1. InSn (P4/nmm), 2 + 2 superlattice: PBEsol DOS within ~0.4 eV of EF 0.465 states/eV per atom
2. CoCu4NiSn2 (C2/m), (2+2) SL: PBEsol DOS within ~0.4 eV of EF 0.604 states/eV per atom, spin polarization near EF -7.55 %
3. ordered CdTe0.5Se0.5 (P4/mmm), (1+1) SL: PBEsol (remark: doubtful) DOS within ~0.4 eV of EF 0.292 states/eV per atom
4. CoNiGeSi (Pmm2): SCAN DOS within ~0.4 eV of EF 0.442 states/eV per atom